Computed values

Crystal & System & Method & Remark & Result \\
\hline
amorphous Ta2O5 with 4.7 OH per nm² & reaction Hf(NMe2)4 → HfC8H24N4(H2)* (in which the surface's O-H bond parts, with what it took from the surface in brackets; Hf(NMe2)4 = tetrakis(dimethylamido)hafnium) at a full inhibitor layer of trimethoxy(propyl)silane (bound by Si(nPr)(OMe)3 + H* → SiC5H13O2* + CH4O; 1.6 per nm²), 1.27 nm² cell & ωB97M-V//r2SCAN+rVV10 & not checked against measurements; one patch of a glass that a learned potential made; the slab has a lower form; the top may be a constrained point on the way into the layer & transition-state energy (relative to the separated reactants) -0.27 eV \\
bare W(110) slab & reaction MoOF4 → MoF4* + O* at a full inhibitor layer of butanethiol (bound by BuSH → C4H9* + S* + ½ H2; 2.7 per nm²), lateral cell area: 1.48 nm² & rev-vdW-DF2//r2SCAN+rVV10 & not checked against measurements; an unconfirmed saddle; the inhibitors move aside, over an unknown barrier & transition-state energy (relative to the separated reactants) -1.77 eV; activation barrier (from the adsorbed state) 0.60 eV; shift of the transition-state energy by the inhibitor (inhibited less uninhibited surface, each at its best site) 1.81 eV \\
silicon-rich hydrogenated amorphous silicon nitride (SiN:H) with 13% H (modelled as Si52N56H16) & reaction Si-H + H2O → Si-OH + H2 of one molecule with one Si-H bond, at one 1.49 Å bond picked as typical, with the attacked Si bonded to 1 H, 1 N and 2 Si, and the leaving H to 1 Si & r2SCAN on r2SCAN+rVV10 geometries & barely checked against measurements; the glass is a bond-switching model; probably about 0.2 eV too low, to judge by coupled cluster on molecules & transition-state energy (relative to the free gas and the empty glass) 1.73 eV; activation barrier (from the molecule's lowest state beside the bond) 2.25 eV \\
a-SiO$_2$ slab with 4.1 surface OH per nm² & reaction O-[C5H13O2Si]* + MoF6 → O-MoF5* + [C5H13O2Si]F at a full inhibitor layer of trimethoxy(propyl)silane (bound by Si(nPr)(OMe)3 + H* → SiC5H13O2* + CH4O; 2.8 per nm²), less one molecule per cell,, lateral cell area: 1.45 nm² & r2SCAN+rVV10 & not checked against measurements; from a constrained structure, not a true saddle; one patch of a glass that a learned potential made; the slab has a lower form & transition-state energy (relative to the separated reactants) 1.11 eV; activation barrier (from the adsorbed state) 1.68 eV \\
a-Si$_3$N$_4$ with 4.3 NH$_2$/nm² and 4.3 NH/nm² & reaction RuO4 → RuO4* (in which the surface's Si-N bond parts) at a full inhibitor layer of acetylacetone (enol) (bound by Hacac + NH2* → C5H7O2* + NH3; 3.4 per nm²), lateral cell area: 1.16 nm² & optB88-vdW//r2SCAN+rVV10 & not checked against measurements; from a constrained structure, not a true saddle; its edge-sharing tetrahedra may be unusually reactive; one patch of a glass that a learned potential made; the slab has a lower form & transition-state energy (relative to the separated reactants) 2.41 eV; activation barrier (from the adsorbed state) 2.97 eV; shift of the transition-state energy by the inhibitor (inhibited less uninhibited surface, each at its best site) 2.23 eV \\
a-Al$_2$O$_3$ slab with 7.2 surface OH per nm² & reaction O-H* + MoCp2H2 → O-MoH2(C5H5)* + CpH (MoCp2H2 = bis(cyclopentadienyl)dihydridomolybdenum) at a full inhibitor layer of acetylacetone (enol) (bound by Hacac + OH* → C5H7O2* + H2O; 3.6 per nm²), less one molecule per cell,, lateral cell area: 1.11 nm² & r2SCAN+rVV10 & not checked against measurements; an unconfirmed saddle; one patch of a glass that a learned potential made; the slab has a lower form & transition-state energy (relative to the separated reactants) 1.90 eV; activation barrier (from the adsorbed state) 2.56 eV; shift of the transition-state energy by the inhibitor (inhibited less uninhibited surface, each at its best site) 1.29 eV \\
borophosphosilicate glass (Si$_{28}$B$_6$P$_4$O$_{75}$, B:P:Si = 3:2:14) & reaction P=O + H2O → P(OH)-OH of one molecule with one P=O bond, minimum from a search over such bonds & r2SCAN on r2SCAN+rVV10 geometries & barely checked against measurements; the glass is a bond-switching model; probably about 0.2 eV too low, to judge by coupled cluster on molecules; a higher saddle may lie on the way & transition-state energy (relative to the free gas and the empty glass) 0.55 eV \\
bare Cu(111) slab & reaction Hf(NMe2)4 → C8H23HfN4* + H* (by C-H scission; Hf(NMe2)4 = tetrakis(dimethylamido)hafnium) at a full inhibitor layer of benzenethiol (bound by PhSH → C6H5S* + ½ H2; 5.4 per nm²), less one molecule per cell,, lateral cell area: 1.48 nm² & rev-vdW-DF2//r2SCAN+rVV10 & not checked against measurements; a higher saddle may lie on the way; a surface atom is drawn up, over an unknown barrier; an unconfirmed saddle; the inhibitors move aside, over an unknown barrier & transition-state energy (relative to the separated reactants) 2.36 eV; activation barrier (from the adsorbed state) 2.93 eV \\
bare Co(0001) & reaction Hf(NMe2)4 → C8H23HfN4* + H* (by C-H scission; Hf(NMe2)4 = tetrakis(dimethylamido)hafnium) at a full inhibitor layer of acetic acid (bound by AcOH → C2H3O2* + ½ H2; 6.8 per nm²), 1.47 nm² cell & r2SCAN+rVV10 & not checked against measurements; the inhibitors move aside, over an unknown barrier & transition-state energy (relative to the separated reactants) 1.38 eV; activation barrier (from the adsorbed state) 1.86 eV \\
O-terminated TiN(111) with 1 ML O on the sites of the next N layer and H on 1/3 of the O atoms & reaction O-H* + Zr(NMe2)4 → O-Zr(NMe2)3* + HNMe2 (Zr(NMe2)4 = tetrakis(dimethylamido)zirconium), lateral cell area: 0.93 nm² & optB88-vdW//r2SCAN+rVV10 & r2SCAN+rVV10 missed its lab check on barriers; from a constrained structure, not a true saddle & transition-state energy (relative to the separated reactants) -1.82 eV \\
amorphous SiCN:H with a hydrogen content of 39 at.% (simulation cell Si$_{36}$N$_{22}$C$_{28}$H$_{54}$) & reaction Si-H + HF → Si-F + H2 of one molecule with one Si-H bond, mean from a sample of 3 typical bonds & PBE0-D3(BJ) on r2SCAN+rVV10 geometries & barely checked against measurements; the glass is a bond-switching model; probably about 0.2 eV too low, to judge by coupled cluster on molecules & transition-state energy (relative to the free gas and the empty glass) 1.29 eV; activation barrier (from the molecule's lowest state beside the bond) 1.63 eV \\
bare Mo(110) & reaction [C5H7O2]* + Hf(NMe2)4 → NMe2* + [C5H7O2]Hf(NMe2)3* (Hf(NMe2)4 = tetrakis(dimethylamido)hafnium) at a full inhibitor layer of acetylacetone (enol) (bound by Hacac → C5H7O2* + ½ H2; 3.3 per nm²), 1.54 nm² cell & rev-vdW-DF2//r2SCAN+rVV10 & not checked against measurements; a higher saddle may lie on the way; an unconfirmed saddle & transition-state energy (relative to the separated reactants) 2.47 eV; activation barrier (from the adsorbed state) 3.10 eV \\